Calculated properties

HSE06 hybrid DFT run on ZnO (zinc monoxide), N-Ga pair (N(O)–Ga(Zn)), charge +1, spin 1/2, about Cs symmetry, nucleus: N with 1 Ga at 1.89 Å and 3 Zn at 1.99 to 2.15 Å, part of the defect and with the most spin finished: spin-up minus spin-down p occupation in the atom's PAW sphere = 0.465 electrons
r2SCAN meta-GGA run on Mn_Cu substitutional defect at the Σ5(210)[001] STGB in fcc Cu, one Mn atom per 0.14 nm² of boundary, pulled along its normal at 0 K with the lateral lattice held, 30-site bicrystal 3.6 Å across at its narrowest with boundaries 12 Å apart, strain counted from the clean bicrystal's length, tension positive finished: stress along the loading direction at 0% strain = -4.2 GPa, stress along the loading direction at 3% strain = 1.5 GPa, stress along the loading direction at 6% strain = 6.3 GPa, stress along the loading direction at 9% strain = 10.5 GPa, stress along the loading direction at 12% strain = 13.8 GPa, stress along the loading direction at 15% strain = 16.4 GPa
r2SCAN meta-GGA run on 4H-carborundum (P6₃mc, #186), Sc-F pair (Sc(Si)–F(C)), 4H polytype, charge +1, Cs symmetry, atom: the defect's F, with 2 Si and 1 Sc as neighbours finished: largest wavenumber from the one-atom partial Hessian (rest of the lattice frozen) = 413 cm-1, Einstein-oscillator wavenumber ν̃_E for one atom vibrating along its second-stiffest axis in an otherwise rigid lattice = 278 cm-1, lowest principal Einstein frequency of the atom with the rest of the lattice held fixed = 235 cm-1
LAK on r²SCAN geometries run on amorphous phase of In-Ga-Zn-O with 2:3:1 cation stoichiometry, O atom (bonded to 2 In and 1 Ga; 3.60 Å from the defect) at an O vacancy holding two H (charge +2; as one H on metal and a hydroxyl; the missing O was bonded to 1 In and 2 Ga; nearest metals Ga at 1.8 Å, In at 2.2 Å, Ga at 2.5 Å, Ga at 3.4 Å and Ga at 3.8 Å) (remark: such values missed their lab check; a learned potential made the glass) finished: NQCC C_Q for ¹⁷O = 4.21 MHz
B3LYP-D4/C-PCM run on H₃PO₄-mediated Ge–O cleavage of Ge(OH)₂F-OSiH₃ in water (cluster model for the oxide of SiGe), 3 further explicit waters, etchant at 1 mol/L, associative path (remark: this method missed its lab check) finished: free energy rise between the two structures that determine the ωB97M-V barrier (25 °C) = 48.4 kJ/mol
ωB97M-V/SMD//B3LYP-D4 run on B-O bond of BF₂-OSi(OH)₃ (model cluster of borosilicate glass) cleaved in water by HF with added H₃PO₄, 3 further explicit waters, etchant at 1 mol/L, its parts already together, associative path (remark: this method missed its lab check; rough, as its top isn't a saddle) finished: in vacuo electronic energy contribution to the free energy of activation at 25 °C = 86.3 kJ/mol, continuum solvation term of the activation Gibbs energy ΔG‡ at 25 °C = 14.1 kJ/mol, zero-point component ΔE_ZPE of the Gibbs activation energy at 25 °C = -9.5 kJ/mol, thermal enthalpy component of the free energy barrier at 25 °C = 6.0 kJ/mol, entropy term (-TΔS) of the free energy barrier at 25 °C = -15.2 kJ/mol
rev-vdW-DF2 run on hydroxylated hexagonal La₂O₃(0001) at a coverage of 10.0 OH per nm², band of the antisymmetric La-O stretch of O bonded to three La and Si (mixed with the skeletal bend at Si bonded to three C and O; skeletal bend at La bonded to six O; one mode per cell) at the reacting site after the step O-H* + SiMe3(NMe2) → O-SiMe3* + HNMe2, 1.2 nm² cell (remark: not checked against measurements; one of several forms of this termination; the product may have lower forms; less sure, as it couples to atoms that were held) finished: absolute IR intensity A per cell (E-field perpendicular to the surface) = 0.0 km/mol
GGA-PBEsol run on ZnO (wurtzite), Li content 4.17% and Al content 4.17% of cation sites, stress-free, one quasi-random Zn44Li2Al2O48 cell, lowest unconstrained path found for polarization reversal in 48 formula units (remark: not checked against measurements) finished: transition-state energy for polarization switching, relative to the initial polar state = 54.0 meV per formula unit
transition-state theory on r²SCAN+rVV10 run on a-LaAlO₃, reaction Al-O + H2S → Al-SH + H-O of one molecule with one Al-O bond, at one 1.73 Å bond picked for a low transition state, with the attacked Al bonded to 4 O, and the leaving O to 2 Al and 1 La at angles of 114° and 138° to the bond (remark: not checked against measurements; a learned potential made the glass; other bonds change too; the attacked bond doesn't fully break; no tunnelling or back reaction) finished: log10(A/s⁻¹) at 25 °C (ZPE term included in A) = 13.1, log10(A/s⁻¹) at 400 °C (ZPE term included in A) = 13.0, log10(A/s⁻¹) at 900 °C (ZPE term included in A) = 13.0
RPBE run on Al₃Sc (scandium trialuminide) (Pm3̄m, #221), L12 structure, in shear on (110) along [001], other stresses relaxed (remark: past the first instability in r2SCAN) finished: shear component of the Cauchy stress at an imposed shear strain of 24.5% = 12.5 GPa, shear component of the Cauchy stress at an imposed shear strain of 28% = 13.4 GPa, shear component of the Cauchy stress at an imposed shear strain of 31.5% = 14.2 GPa, shear component of the Cauchy stress at an imposed shear strain of 35% = 14.7 GPa, shear component of the Cauchy stress at an imposed shear strain of 38.5% = 14.5 GPa
LDA on r²SCAN+rVV10 geometries run on a shorted capacitor of polar (Pca21) Hf0.5Zr0.5O2 (001) between Ta-ended TaN(111) electrodes, 8 cation planes thick, ordered alloy, rock-salt TaN strained to fit the film, abrupt single-domain model, polarization counted from cubic fluorite, with 1/2 H added for each outermost cation at its top interface, polarized toward the top interface (remark: not checked against measurements; an electrode reconstructed; an electrode reconstructed in the reference capacitor; includes any change in the interface's reconstruction) finished: hydrogenation energy of the interface relative to the stoichiometric one, referenced to H₂ at 0 K, uncorrected = -1.28 eV per H added
r²SCAN ΔSCF on r²SCAN+rVV10 geometries run on a-InGaZnO₄ with OH coverage of 6.9 nm⁻², Ta atom (in C8H19N2Ta; bonded to 2 N, and to 3 O of the surface) of the adsorbed product of the step O-H* + O-Ta(NtBu)(NEt2)2* → (O)2Ta(NtBu)(NEt2)* + HNEt2 (earlier: Ta(NtBu)(NEt2)3 binds at O-H and loses NEt2 as HNEt2), coverage 0.86 per nm² (remark: not checked against measurements; one small patch, and a learned potential made the glass; the surface is metastable, as it has a lower form; the product may have lower forms; less sure for a transition metal in a compound) finished: core-level Ta 4f7/2 binding-energy shift (relative to Ta bonded to 4 N in gaseous Ta(NtBu)(NEt2)3) = -0.04 eV, initial-state part of the Ta 4f7/2 shift (relative to Ta bonded to 4 N in gaseous Ta(NtBu)(NEt2)3) = 0.56 eV, final-state (screening) part of the Ta 4f7/2 shift (relative to Ta bonded to 4 N in gaseous Ta(NtBu)(NEt2)3) = -0.60 eV
RPBE//rev-vdW-DF2 run on dissociation of adsorbed CH₃CNCH into adsorbed CH₂CNCH and H on the Co/Si-terminated CoSi₂(110) surface finished: activation energy from the adsorbed reactant = 0.92 eV
harmonic transition-state theory on r²SCAN+rVV10//rev-vdW-DF2 run on dissociation of adsorbed Hf(NH)F₃ into adsorbed HfNF₃ and H on the Hf/N-terminated HfN(100) surface (remark: the same calculation in rev-vdW-DF2 missed its lab check on barriers; the barrier may be too low, as DFT didn't follow the whole path) finished: log10 of the rate constant of the forward reaction in s⁻¹ at 200 °C = -1.1, log10 of the rate constant of the forward reaction in s⁻¹ at 300 °C = 1.5, log10 of the rate constant of the forward reaction in s⁻¹ at 400 °C = 3.3, log10 of the reverse rate coefficient in s⁻¹ per surface site at 300 °C, for unit coverages of the reacting species = 0.5
DD-PBE0 on HSE06 geometries run on β-trisilicon tetranitride (P6₃/m, #176), Si-Mg pair (Si(N)–Mg(Si)), charge 0, spin 1/2, on the N site with 3 Si at a mean 1.73 Å, about Cs symmetry, nucleus: N with 3 Si at 1.75 to 1.87 Å and 1 Mg at 2.18 Å, 3.17 Å from the atom with the most spin finished: ¹⁴N isotropic hyperfine coupling constant = 6.23 MHz, nitrogen-14 anisotropic hyperfine parameter (A∥ − a)/2 = 0.58 MHz, quadrupolar coupling constant CQ for nitrogen-14 = -1.39 MHz, site spin magnetisation (Voronoi-cell integration) = 0.015 electrons
ωB97M-V//r²SCAN+rVV10 run on bare InAs(111)B-(2×2), reaction Ga(C2H5)3(g) → Ga(C2H5)2* + C2H5* (dissociative adsorption) at two atoms of one trimer (bare As and bare As), 1.92 nm² cell (remark: not checked against measurements) finished: adsorption energy before reaction (negative if bound) = -0.96 eV, reaction energy at the most stable site found, from separated reactants to product = -1.49 eV
GGA-PBEsol run on La-doped wurtzite ZnO with La on 12.5% of cation sites and charge-compensating vacancies on 6.25% of cation sites, stress-free, one quasi-random Zn39La6O48 cell, uniform polarization reversal through the layered hexagonal structure (remark: the same calculation in r2SCAN+rVV10 missed its lab check; real films switch at far lower fields) finished: forward-switching intrinsic Ec, from the steepest gradient of the energy–polarization path = 18.7 MV/cm, intrinsic Ec from the steepest slope of the path (backward) = 15.4 MV/cm
r²SCAN ΔSCF run on amorphous Ga-Zn mixed oxide with a molar Ga-to-Zn ratio of 1:2, Zn atom (with a share of the trapped electrons; neighbours O at 2.03, 2.16 and 2.42 Å; nearest metal Zn at 2.44 Å; 2.08 Å from the defect) at an O vacancy holding one H (charge -1; as H on metal; the missing O was bonded to 1 Ga and 3 Zn; nearest metals Ga at 1.8 Å, Zn at 2.1 Å, Zn at 2.2 Å, Zn at 2.8 Å and Zn at 3.2 Å) (remark: not checked against measurements; a learned potential made the glass; metals trap two of the electrons, and in HSE06 such forms are almost never as stable as charge +1; without the cell's charged background, about 0.2 eV higher per unit of positive charge) finished: ΔBE(Zn 2p) relative to the Zn mean in the defect-free film = 0.50 eV
r²SCAN with half a core hole run on amorphous phase of In-Ga-Zn-O with 2:1:3 cation stoichiometry, O atom (neighbours Ga at 1.93 Å (which has 4 O), Zn at 1.97 Å (4 O), Ga at 2.01 Å (5 O), Zn at 2.19 Å (5 O)), defect-free, quenched sample 2, 1 eV broadening, energy scale calibrated to ZnO's measured peak (remark: such values missed their lab check; a learned potential made the glass) finished: O K-edge onset energy (σ = 0.25 Mb) = 532.85 eV, absorption-weighted mean photon energy ⟨E⟩ at the O K edge from 528 to 548 eV = 538.87 eV, 1st peak energy in O K-XANES (of 2 peaks) = 535.0 eV, hν at the 2nd of 2 O K-edge absorption maxima = 539.3 eV
HSE06 hybrid DFT run on HfO₂ (hafnium(IV) oxide) (Pca2₁, #29), Sr-N pair (Sr(Hf)–N(O)), charge 0, spin 1/2, on the O site with 3 Hf at a mean 2.10 Å, about C1 symmetry, nucleus: Hf with 6 O at 1.99 to 2.25 Å and 1 N at 2.16 Å, 2.16 Å from the atom with the most spin (remark: the electron may be partly the host's own) finished: site spin magnetisation (Voronoi-cell integration) = -0.009 electrons, spin-up minus spin-down p occupation in the atom's PAW sphere = -0.001 electrons, d-projected spin magnetization within the atom's PAW sphere = -0.009 electrons
HSE06-D3(BJ)//r²SCAN+rVV10 with a ωB97M-V cluster correction run on H-covered Ge(001)-2×1, reaction Cl(g) + H* → HCl(g) (abstraction by a radical) at a surface Sn atom next to Ge, 2.56 nm² cell (remark: r2SCAN+rVV10 missed its lab check on barriers; no saddle was found) finished: Ea,overall incl. desorption (largest energy increase from any state to a later one) = 0.19 eV
rev-vdW-DF2 with spin-orbit coupling run on ZrS₂-supported ZrSSe layer (Se-Zr-S upward) in AbC BaC registry, sites lettered from the bottom, anions in capitals, strained to a common lattice (remark: not checked against measurements) finished: valence band edge Ev at the zone centre relative to the vacuum above the top surface = -5.835 eV, contribution of layer 1 from the bottom to the valence band maximum = 0.00 %, contribution of layer 2 from the bottom to the valence band maximum = 100 %, CB edge position (M point) vs. top vacuum level = -5.511 eV, CBM weight on layer 1 from the bottom = 98 %, CBM weight on layer 2 from the bottom = 2 %
r²SCAN molecular dynamics run on fluorinated α-Al2O3(0001), with 15.3 bridging F per nm², then modified (O replaced by 2 F: 2.9 per nm²), recoil ejection of AlF from the surface, kick along the outward normal to the group AlF as a whole, which has 5 Al-F bonds to the surface and whose Al lies 1.35 Å below the highest atom, 1.37 nm² cell at 0 K (remark: not checked against measurements) finished: outward translational energy of desorbed AlF₃ (estimated, 7.212 eV recoil) = 0.81 eV, outward translational energy of desorbed AlF₃ (estimated, 12.02 eV recoil) = 4.24 eV, outward translational energy of desorbed AlF₃ (estimated, 19.75 eV recoil) = 8.10 eV
r²SCAN+rVV10 run on HBr adsorbate on a bare m-WO₃(001) slab, coverage 0.92 per nm², intact (remark: at best metastable, as a reacted form is lower in r2SCAN+rVV10) finished: shortest interfacial Br-W bond, adsorbate Br to substrate W = 2.99 Å, d_min(H···O) for Br-H···O hydrogen bonds donated by the adsorbate = 1.59 Å, largest adsorption-induced change in Br-H bond length = 0.066 Å
GGA-PBEsol run on α-cristobalite SiO2(101) with 4.9 single silanols per nm², band of the O-H stretch of weakly hydrogen-bonded OH bonded to Si (the lower in wavenumber of 2 such; one mode per cell) at the reacting site before the step O-H* + BCl3 → O-BCl2* + HCl, 1.6 nm² cell finished: mean bond distance of the stretching bonds = 0.984 Å
transition-state theory on r²SCAN+rVV10 run on Cr/NiAl(110) (single adatom, bare surface) (remark: this method missed its lab check on barriers) finished: Γ_hop per path in the easiest direction at 25 °C = 7.3e+07 s⁻¹, Γ_hop per path in the easiest direction at 100 °C = 6.3e+08 s⁻¹, Γ_hop per path in the easiest direction at 250 °C = 7.4e+09 s⁻¹, Γ_hop per path in the easiest direction at 400 °C = 2.9e+10 s⁻¹
ωB97M-V/C-PCM//B3LYP-D4 run on Si(SiH₃)₃-Br + OH⁻ (Si-Br cleavage in water, cluster model of halogen-etched Si), no further explicit waters, etchant at 1 mol/L, direct path with no adduct (remark: this method missed its lab check; the change with temperature is unreliable; rough, as its top isn't a saddle; with so few waters the barrier may be far off) finished: decadic logarithm of the Eyring–Polanyi rate per bond in s⁻¹ at 80 °C with etchant at 1 mol dm⁻³ = 8.9
HSE06 hybrid DFT run on S-substitutional Al in freestanding ML 1T-HfS₂ (remark: a shallow level, mostly set by the cell's size; depends on the cell's size; such values missed their lab check) finished: (1+/0) thermodynamic transition level above the valence band edge = 1.93 eV, (1+/0) thermodynamic transition level below the conduction band edge = 0.25 eV, position of the +1/0 defect transition level relative to E_vac = -5.13 eV
GGA-PBEsol run on antipolar orthorhombic (Pbca) ZrO2 with Ge on 3.12% of the cation sites and Ce on 3.12% of the cation sites, stress-free, one quasi-random Zr30GeCeO64 cell (remark: not checked against measurements) finished: energy above the polar orthorhombic phase (Pca2_1) = 5.4 meV per formula unit
r2SCAN meta-GGA run on GaN (gallium mononitride), W interstitial, charge 0, atom: N with 4 Ga at 1.95 to 1.96 Å, 4.2 Å from the defect (remark: metastable, as the same atoms form a lower defect) finished: ground-state Bader charge of N = -1.61 e, N Bader charge variation ΔQ with respect to the perfect lattice = 0.00 e
LAK on r²SCAN geometries run on amorphous In-Ga mixed oxide with a molar In-to-Ga ratio of 1:1, In atom (bonded to 5 O and 1 H; to 6 O without the defect; 2.24 Å from the defect) at an O vacancy holding one H (charge -1; as H on metal; the missing O was bonded to 2 In and 1 Ga; nearest metals Ga at 1.9 Å, In at 2.3 Å, In at 2.5 Å, In at 3.6 Å and Ga at 3.7 Å) (remark: such values missed their lab check, which had only other elements; a learned potential made the glass; it may ionize in a larger cell; metals trap two of the electrons, and in HSE06 such forms are almost never as stable as charge +1) finished: QCC C_Q for In-115 = -352 MHz
HSE06//r²SCAN+rVV10 run on Si(111):F (one F atop each top-layer Si atom) at an added F coverage of 1.7 per nm², removal of one surface atom as SiF2(g), 1.15 nm² cell (remark: not checked against measurements; a rebuilt layer, which a real surface needn't reach; an upper bound) finished: lowest removal energy found among the sites, with any ligands supplied by the surface = 2.28 eV